orthorhombic La2CoO4
functional: r2SCAN+U
net magnetic moment μ: 0.00 Bohr magnetons per atom